A neutral N atom on As's site in β phase of the clean GaAs(001)-c(4×4) surface (1.28 nm² cell) was studied in rev-vdW-DF2//r²SCAN+rVV10 (remark: r2SCAN+rVV10 missed its lab check), where its ΔE<sub>seg</sub> from layer 8 to the top layer (negative values favour segregation) equals 0.97 eV, its segregation energy from the eighth atomic layer to the second atomic layer (a fourfold site next to two anions) (negative if favourable) equals 0.40 eV, its segregation energy from the eighth atomic layer to the second atomic layer (a threefold site next to one anion) (negative if favourable) equals -0.06 eV, its segregation energy from the eighth atomic layer to the fourth atomic layer (negative if favourable) equals -0.59 eV and its segregation energy from layer 8 to layer 6, negative if favorable equals 0.01 eV.
A neutral N atom on Si's site in H-covered Si(111) (1.15 nm² cell) was studied in r²SCAN+rVV10 (remark: this method missed its lab check; includes a rearrangement of the surface), where its ΔE<sub>seg</sub> from layer 8 to the top layer (negative values favour segregation) equals -0.77 eV, its energy of the substituent in layer 2 relative to layer 8 (negative if favourable) equals -0.67 eV, its layer-8-to-layer-3 segregation energy, negative if favored equals -0.21 eV and its segregation energy from the eighth atomic layer to the fourth atomic layer (negative if favourable) equals -0.15 eV.
Within HSE06-D3(BJ)//r²SCAN+rVV10, a neutral Pb atom on Ge's site in H-covered Ge(111) (1.25 nm² cell) (remark: r2SCAN+rVV10 missed its lab check) is found to have a ΔE<sub>seg</sub> from layer 8 to the top layer (negative values favour segregation) of 0.22 eV, an energy of the substituent in layer 2 relative to layer 8 (negative if favourable) of 0.02 eV, a layer-8-to-layer-3 segregation energy, negative if favored of -0.05 eV and a segregation energy from the eighth atomic layer to the fourth atomic layer (negative if favourable) of -0.01 eV.